[r2SCAN+U] Mn2 N5 Ti3 (R-3m): formation energy per atom = -1.17 eV/atom
[DFT (r2SCAN)] O6 Ru2 W1 (P2/c): formation energy per atom = -1.58 eV/atom